Simulation summary

A-type Sc2O3; DFT-PBEsol; calculated band gap Eg 3.44 eV; vs expt.: Sc2O3 (cubic, Ia-3): band gap = 6.0 eV